{"compound": "B1 magnesium oxide", "system": "Pd on the Mg site, charge +2, no free-carrier scattering, 1e20 defects/cm³", "method": "r2SCAN + T-matrix and Boltzmann transport", "remark": "this method missed its lab check on dopants that give free carriers; the defect's scattering is probably a little low", "lattice thermal conductivity κL at 200 K [W/mK]": 57.7, "lattice thermal conductivity κL at 400 K [W/mK]": 30.8, "lattice thermal conductivity κL at 600 K [W/mK]": 20.6}
{"compound": "rhombohedral indium gallium zinc oxide", "space_group": "#160", "system": "Ir on the Zn site, ordered model, charge +3, no free-carrier scattering, 1e20 defects/cm³, averaged over directions", "method": "r2SCAN + T-matrix and Boltzmann transport", "remark": "this method missed its lab check on dopants that give free carriers; the defect's scattering is probably a little low; the real, disordered material conducts heat much less well", "lattice thermal conductivity κL at 200 K [W/mK]": 24.4, "lattice thermal conductivity κL at 400 K [W/mK]": 12.2, "lattice thermal conductivity κL at 600 K [W/mK]": 8.28}
{"compound": "beta-silicon nitride", "system": "Fe interstitial defect, neutral, 2 unpaired electrons, 1e20 defects/cm³, averaged over directions", "method": "r2SCAN + T-matrix and Boltzmann transport", "remark": "this method missed its lab check; leaves out scattering by the defect's spin or reorientation; may not be converged in the phonon mesh; this method makes the pure crystal's conductivity far too high; rough, as an atom is too loosely held to be harmonic", "lattice thermal conductivity κL at 200 K [W/mK]": 179, "lattice thermal conductivity κL at 400 K [W/mK]": 93.3, "lattice thermal conductivity κL at 600 K [W/mK]": 62.3}
{"compound": "c-indium oxide", "system": "Ir on the In site, S6-symmetric In site, charge +1, 1 unpaired electron, no free-carrier scattering, 1e20 defects/cm³", "method": "r2SCAN + T-matrix and Boltzmann transport", "remark": "this method missed its lab check on dopants that give free carriers; the defect's scattering is probably a little low; leaves out scattering by the defect's spin or reorientation", "lattice thermal conductivity κL at 200 K [W/mK]": 21.1, "lattice thermal conductivity κL at 400 K [W/mK]": 9.28, "lattice thermal conductivity κL at 600 K [W/mK]": 6.19}
{"compound": "wurtzite ZnO", "space_group": "P63mc", "system": "Cr on Zn's site, charge +1, 3 unpaired electrons, no free-carrier scattering, 1e20 defects/cm³, averaged over directions", "method": "PBEsol (partly with r2SCAN force constants) + T-matrix and Boltzmann transport", "remark": "the same calculation in r2SCAN missed its lab check on dopants that give free carriers; the defect's scattering is probably a little low; leaves out scattering by the defect's spin or reorientation; the force constants are rough; sensitive to a small gap between the defect's levels", "lattice thermal conductivity κL at 200 K [W/mK]": 41.2, "lattice thermal conductivity κL at 400 K [W/mK]": 22.0, "lattice thermal conductivity κL at 600 K [W/mK]": 14.7}
{"compound": "zinc-blende indium phosphide", "space_group": "#216", "system": "C on the In site, charge -1, C relaxed off the site, no free-carrier scattering, 1e20 defects/cm³", "method": "PBEsol (partly with r2SCAN force constants) + T-matrix and Boltzmann transport", "remark": "the same calculation in r2SCAN missed its lab check on dopants that give free carriers; the defect's scattering is probably a little low; rough, as its electronic state depends on the k-points; the force constants are rough", "lattice thermal conductivity κL at 200 K [W/mK]": 22.1, "lattice thermal conductivity κL at 400 K [W/mK]": 12.8, "lattice thermal conductivity κL at 600 K [W/mK]": 9.14}
{"compound": "zinc-blende silicon carbide", "system": "Re on the Si site, charge +1, 2 unpaired electrons, no free-carrier scattering, 1e20 defects/cm³", "method": "r2SCAN + T-matrix and Boltzmann transport", "remark": "this method missed its lab check on dopants that give free carriers; the defect's scattering is probably a little low; leaves out scattering by the defect's spin or reorientation", "lattice thermal conductivity κL at 200 K [W/mK]": 205, "lattice thermal conductivity κL at 400 K [W/mK]": 145, "lattice thermal conductivity κL at 600 K [W/mK]": 110}
{"compound": "rutile germanium dioxide", "system": "C on the O site, charge -1, 1 unpaired electron, no free-carrier scattering, 1e20 defects/cm³, averaged over directions", "method": "r2SCAN + T-matrix and Boltzmann transport", "remark": "this method missed its lab check on dopants that give free carriers; the defect's scattering is probably a little low; leaves out scattering by the defect's spin or reorientation", "lattice thermal conductivity κL at 200 K [W/mK]": 82.9, "lattice thermal conductivity κL at 400 K [W/mK]": 34.7, "lattice thermal conductivity κL at 600 K [W/mK]": 22.0}
{"compound": "diamond-cubic Ge", "space_group": "Fd-3m", "system": "interstitial P, charge -1, no free-carrier scattering, 1e20 defects/cm³", "method": "HSE06 (partly with r2SCAN force constants) + T-matrix and Boltzmann transport", "remark": "the same calculation in r2SCAN missed its lab check on dopants that give free carriers; rough, as its electronic state depends on the k-points; rough, as an atom is too loosely held to be harmonic", "lattice thermal conductivity κL at 200 K [W/mK]": 54.3, "lattice thermal conductivity κL at 400 K [W/mK]": 30.5, "lattice thermal conductivity κL at 600 K [W/mK]": 21.5}